Calculated properties

Q: What does r²SCAN+rVV10//rev-vdW-DF2 give for HCl* → Cl* + H* bond scission on Si-terminated NbSi2 (10-12) pre-covered with 9.1 Cl nm⁻² (1.53 nm² cell) (remark: the same calculation in rev-vdW-DF2 missed its lab check on clean surfaces' barriers; the surface itself rearranges; the layer rearranges into a lower form than its reference; the layer has a lower arrangement that the search missed; counts from the reactant's rearranged layer; the search may have missed a lower arrangement of the layer; may include a further rebuilding of the surface)?
A: The activation barrier relative to the adsorbed reactant is 0.91 eV.

Q: What does HSE06 give for interstitial O2 in amorphous Ga-Zn-O (Ga:Zn = 1:5) (mean over sites beside voids) (remark: a learned potential made the glass; not checked against measurements; it may sooner change its charge at most sites; a lower hop is often missed; one hop doesn't show how mobile it is)?
A: The lowest single-hop migration barrier of O2 in charge state 0 is 1.73 eV.

Q: What does B3LYP-D4/C-PCM give for the aqueous cleavage of the Si-H bond of SiH(SiH3)(OH)-H (a cluster model of silicon) by water (3 further explicit waters, in pure water, associative path) (remark: this method missed its lab check)?
A: The ΔG at 25 °C from the lower to the upper of the two points defining the ωB97M-V barrier is 111.8 kJ/mol.

Task: estimate the LAK on r²SCAN geometries result for a Ga atom (bonded to 4 O; 2.55 Å from the defect) at an O vacancy (charge +2; the missing O was bonded to 2 In and 1 Ga; nearest metals In at 1.6 Å, Ga at 2.6 Å, In at 2.6 Å, Ga at 3.1 Å and Ga at 3.6 Å) in amorphous In-Ga oxide (In:Ga = 1:2) (remark: such values missed their lab check; a learned potential made the glass; includes a lasting rearrangement of the glass).
Answer: ⁷¹Ga QCC (C_Q) 41.8 MHz

Q: What does binary-encounter-Bethe (BEB) theory on G0W0 levels//ωB97X-D3(BJ) give for gaseous LaMe (name: methyllanthanum) (remark: not checked against measurements)?
A: The 50 eV total electron ionisation (EI) cross-section is 12.4 Å², the 70 eV total electron ionisation (EI) cross-section is 11.8 Å², the 100 eV total electron ionisation (EI) cross-section is 10.7 Å², the 200 eV total electron ionisation (EI) cross-section is 7.69 Å², the 500 eV total electron ionisation (EI) cross-section is 4.23 Å² and the 1000 eV total electron ionisation (EI) cross-section is 2.50 Å².

Q: What does r2SCAN give for an O atom (neighbours Zn at 1.88 Å (which has 4 O), Zn at 1.96 Å (3 O), Ga at 1.98 Å (6 O), Zn at 2.09 Å (4 O); 2.62 Å from the defect) at interstitial H (charge -1; as H on metal; nearest metals Zn at 1.6 Å, Zn at 1.8 Å, Zn at 2.9 Å, In at 3.3 Å and Ga at 3.5 Å) in amorphous In-Ga-Zn oxide (In:Ga:Zn = 1:2:1) (remark: not checked against measurements; a learned potential made the glass; usually not the lowest form at this charge; includes a lasting rearrangement of the glass; without the cell's charged background, about 0.2 eV higher per unit of positive charge; with the core hole its sign may differ)?
A: The initial-state contribution to the O 1s binding energy shift from the average over O atoms in the defect-free film is -0.15 eV and the O 1s binding energy shift in the initial-state approximation, relative to the same atom without the defect is 0.48 eV.

Q: What does PBEsol ΔSCF on r²SCAN geometries give for B-site Be adjacent to B-site C in h-BN (at the measured lattice, charge 0, atom: N with 1 C at 1.33 Å, 1 B at 1.46 Å and 1 Be at 1.59 Å, 1.3 Å from the defect) (remark: such values missed their lab check)?
A: The N 1s XPS chemical shift relative to the defect-free host is 0.35 eV.

Q: What does DD-r²SCAN give for S-site Cl adjacent to Zn-site Na in sphalerite (ZnS) (in its lowest form at each charge) (remark: not checked against measurements)?
A: The relaxation volume in charge state 0 is 15.1 Å3, the dE_f/dε for biaxial strain in the (001) plane, tension positive, q = 0 is -60 meV/%, the strain sensitivity of the defect formation energy under [110] uniaxial tensile stress, signed minimum over orientations (q = 0) is -31 meV/% and the dE_f/dε for uniaxial stress ∥ [110] (ε > 0 in tension, q = 0, max. over orientations) is -31 meV/%.

Q: What does r²SCAN + T-matrix and Boltzmann transport give for Al-site Fe in alpha-Al2O3 (space group R-3c) (charge +1, 2 unpaired electrons, no free-carrier scattering, 1e20 defects/cm³) (remark: this method missed its lab check on dopants that give free carriers; the defect's scattering is probably a little low; leaves out scattering by the defect's spin or reorientation; the change in the bonds probably reaches beyond the atoms calculated)?
A: The in-plane (⊥ c) lattice thermal conductivity at room temperature is 35.0 W/m·K and the lattice contribution to the thermal conductivity in the c direction at room temperature is 36.5 W/m·K.

Q: What does r2SCAN give for Na on Ti's site in amorphous Ti47N33O20 (mean over sites) (remark: not checked against measurements; a learned potential made the glass; sites were chosen for an easy hop of the host's atom)?
A: The Eb(solute–V_Ti), neighbouring pair, positive for attraction is -0.23 eV, the ΔE‡ for the hop into a neighboring Ti vacancy is 0.33 eV and the Ea(vacancy hop) − Ea(Ti self-hop), from barrier difference minus vacancy binding is -0.35 eV.

Task: estimate the r²SCAN-D4/SMD//B3LYP-D4 result for the aqueous cleavage of the Si-C bond of Si(OH)F2-CH3 (a cluster model of a low-k organosilicate) by water (helped by NH3) (3 further explicit waters, etchant at 1 mol/L, associative path) (remark: this method missed its lab check; the change with temperature is unreliable).
Answer: per-bond log10 TST rate (rate in s⁻¹) for 1 M etchant at T = 80 °C -7.8

Task: estimate the LAK ΔSCF on r²SCAN geometries result for an N atom (bonded to 6 Ti at 2.11 to 2.27 Å; bonded to the added Ti; in the electrode's outer plane) at Ti on Al's site (2.2 Å into the amorphous Al2O3 from the electrode's outer plane) in a stack of metal-insulator-metal stack (amorphous Al2O3, TiN(001) electrodes, O excess of 5.2 atoms/nm²) (remark: atoms' shifts narrowly missed their lab check; one small model of the interface; the stack has a lower, rebuilt form).
Answer: N 1s CEBE (zero at EF, scale calibrated to one measured line) 396.61 eV and shift in the nitrogen 1s binding energy from its average in the interior of the electrode in the structure without the defect -0.63 eV